Calculated properties

## Ag2CdSnS4 (space group Pmn21)
r2SCAN results
mean atomic volume: 25 Å³ per atom

## V4Ru8Ga3Si (space group #47)
MACE-MPA-0 (machine-learned potential) results
mean atomic volume: 14 Å³ per atom

## PtAuMgAg (space group #10)
r2SCAN results
mean atomic volume: 17 Å³ per atom

## VSn2TaTe2Se6 (space group #6)
rev-vdW-DF2 results
mean atomic volume: 26 Å³ per atom

## Sc3CuZn2CdSi2 (space group Amm2)
r2SCAN results
mean atomic volume: 17 Å³ per atom

## Ba6Mg5Ag (space group #65)
PET-OMAD-S (machine-learned potential) results
mean atomic volume: 38 Å³ per atom

## Mo2Mn3Fe (space group #166)
PET-OMat-S (machine-learned potential) results
mean atomic volume: 12 Å³ per atom

## Cu6BiSbTe8 (space group #38)
MACE-MPA-0 (machine-learned potential) results
mean atomic volume: 29 Å³ per atom